DFT results

Hf3SnO8 in P2
functional: HSE
computed band gap: 5.6 eV

NaBaSbS3 in P2_1/c
functional: HSE
computed band gap: 2.8 eV

TiNbB in Cmcm
functional: r²SCAN
computed band gap: 0.0 eV

Li3PS4 in I-42m
functional: HSE
computed band gap: 4.0 eV